orthorhombic calcium ruthenium oxide CaRu₂O₅ (Immm); DFT (r2SCAN); D_calc: 6.37 g/cm3; E_compound − E_competing phases: 288 meV atom⁻¹; E_coh: 5.07 eV per atom; electronic DOS g(E_F): 0.32 per eV per atom
RuRhInSb4 (P21/c); DFT (r2SCAN); ΔH_f: -0.3 eV per atom
monoclinic yttrium iridium germanide Y₂IrGe (P2₁/m); the RPA on formation and cohesion (on r²SCAN's orbitals); ΔE_f^RPA: -0.91 eV per atom; atomisation energy per atom within the random phase approximation (RPA): 5.83 eV per atom
orthorhombic iron niobium telluride FeNb₄Te₄ (Ibam); r²SCAN+rVV10; D_calc: 6.63 g/cm3; E_compound − E_competing phases: -5 meV atom⁻¹; E_coh: 5.13 eV per atom; electronic DOS g(E_F): 0.46 per eV per atom
monoclinic silver aluminum oxide AgAl₃O₅ (P2₁/m); DFT (r2SCAN); mean atomic volume: 10 Å^3/atom
rhombohedral nickel titanium nitride NiTi₆N₇ (R3̄); PBEsol+DMFT at 600 K with a fixed double counting, paramagnetic; band gap of the paramagnetic state from DMFT: 0.0 eV; DMFT mass enhancement 1/Z: 2.96; Sommerfeld parameter γ per f.u. in dynamical mean-field theory (DMFT): 71.6 mJ/(mol K²); maximum DMFT instantaneous local moment √⟨m_z²⟩: 1.46 μB; largest long-lived local moment along one axis in paramagnetic DMFT: 1.25 μB
monoclinic cesium indium iodide CsInI₄ (P2₁/c); HSEsol; ΔH_f: -1.0 eV per atom
tetragonal strontium lanthanum nickel nitride SrLa₅Ni₂N₆ (P4/nmm), (001) face; DFT (r2SCAN); surface formation energy: 1.0 J m⁻²
In3WO6 (Amm2); DFT (r2SCAN); magnetic moment per atom: 0.0 μ_B/atom
Hf2Co2H (Cmce), (110) surface; DFT (PBEsol); surface formation energy: 2.0 J m⁻²
Li3Fe2O5 (P-1); r²SCAN+U; D_calc: 4.14 g/cm3
hexagonal Ti₂N₂S (P6₃/mmc); DFT (r2SCAN); D_calc: 4.30 g/cm3; E_compound − E_competing phases: 34 meV atom⁻¹; E_coh: 5.99 eV per atom; electronic DOS g(E_F): 0.02 per eV per atom
trigonal ordered CaMg₀.₅Zn₀.₅AsCl (P3m1), light: 450, lifetime: 1, gap: G0W0, bands: semilocal; G0W0 from r²SCAN, with r²SCAN's spin-orbit correction; computed bandgap of the PV cell absorber: 2.60 eV
monoclinic copper(II) orthophosphate (P2₁/c); hybrid DFT (HSE06); computed E_g: 3.9 eV
orthorhombic ZrSiSe₄ (Cmc2₁); r²SCAN+rVV10; D_calc: 5.04 g/cm3; E_compound − E_competing phases: 119 meV atom⁻¹; E_coh: 4.52 eV per atom
tetragonal Ge₂SiO₆ (P4₂/mnm), compare: mixture; PBEsol against the same mixture relaxed again; ΔE vs. competing-phase mixture (PBEsol): 38 meV atom⁻¹